Calculated properties

crystal	space group	method	remark	net magnetic moment [μB/atom]
AlSnTi6	P-6m2, hexagonal	DFT (r2SCAN)	-	0.0
La5O12Os2	C2/m, monoclinic	DFT (r2SCAN)	-	0.0
BaMg3Ge2	C2/m	DFT (r2SCAN)	-	0.0
Ca2O3Sr	P-3m1, trigonal	DFT (r2SCAN)	-	0.0
B4Fe4Pr	P4_2/n, tetragonal	DFT (r2SCAN)	4f moments left out	0.0
CGaTi2 MAX phase	P6_3/mmc, hexagonal	DFT (r2SCAN)	-	0.0
TiTaC2	I41/amd	DFT (r2SCAN)	-	0.0
Co6GaSn	P4/mmm, tetragonal	DFT (r2SCAN)	-	1.2
CuGe	Imma, orthorhombic	DFT (r2SCAN)	-	0.0
MnPtAl	P63/mmc	DFT (r2SCAN)	-	1.3
Al3Na7O8	P-1, triclinic	DFT (r2SCAN)	-	0.0
Hf3C2S	P63/mmc	DFT (r2SCAN)	-	0.0